Simulation summary

formula	space group	case	theory	remark	εzz (z normal to the (0001) plane) [%]
CuNbO3	R-3c	ε_biax = +1% in the (0001) plane	DFT-PBE	doubtful	-1.160